C22H12Te4 in P-1
functional: r2SCAN+D3(BJ)
calculated band gap: 0.94 eV